Simulation summary

methylated amorphous SiO2 (a model of SiOCH), with 2.8 Si-CH3 and 1.4 OH per nm², reaction O-H* + SiH3(NSi2H6) → O-SiH2(NSi2H6)* + H2, 1.45 nm² cell by r2SCAN+rVV10 (remark: one patch of a glass that a learned potential made; the slab may have a lower form) → d(Si–O) of the new bond in the product 1.64 Å